Crystal, Symmetry, Theory, Formation energy per atom [eV atom⁻¹], observed
Y3Si4, "Cmcm, No. 63", r2SCAN meta-GGA, -0.76, -
Sm2Cr2C3, "C2/m, No. 12", r2SCAN meta-GGA, -0.29, -
Ti3Nb2Ge3, "P63/mcm, No. 193", r2SCAN meta-GGA, -0.64, -
La11ScIn20O48, "F222, No. 22", HSE06 hybrid DFT, -2.31, -
KVN2, "Pbca, No. 61", r2SCAN meta-GGA, -0.95, -
TaIrSi, "Pnma, No. 62", r2SCAN meta-GGA, -0.88, -
NaBa8Ag7Te8F8, "I-4m2, No. 119", r2SCAN+rVV10, -2.25, -
NiHf15O32, "P1, No. 1", r2SCAN meta-GGA, -3.57, -
Y2Ag5Al5, "Pmmm, No. 47", r2SCAN meta-GGA, -0.35, -
Tb2TiAl9, "P4/mmm, No. 123", r2SCAN meta-GGA, -0.43, -
ordered Ba2Ge0.5Si0.5S4, "Pmc21, No. 26", r2SCAN+rVV10, -1.82, -
Sc2ZrCo, "Cmcm, No. 63", r2SCAN meta-GGA, -0.12, -
Mg16GeC7, Fm-3m, r2SCANh, 0.17, -
Zr2Ti2Co2In5, P2/m, r2SCAN meta-GGA, -0.34, -
Ta16SiC8As7, P-6m2, r2SCAN meta-GGA, -0.65, -
CaPd5, "P6/mmm, No. 191", r2SCAN meta-GGA, -0.37, -
PtSnSi, R-3m, r2SCAN meta-GGA, -0.43, -
NaLuO2, R-3m, r2SCAN+rVV10, -3.11, -
CoSn8, P-62m, r2SCAN+rVV10, 0.13, -
Mg2Ni6B, "Fm-3m, No. 225", r2SCAN+rVV10, -0.22, -
SrAl4, "I4/mmm, No. 139", r2SCAN meta-GGA, -0.26, -
inverse spinel copper(II) gallate, "Imma, No. 74", r2SCAN+U, -1.77, "CuGa2O4 (Fd-3m): formation enthalpy -1228 kJ/mol, or -1.8182 eV/atom (298 K)"
CuHg12Cd11O24, C2/m, r2SCANh, -0.80, -
Be7ZnSi8As4P12, "P1, No. 1", HSE06 hybrid DFT, -0.40, -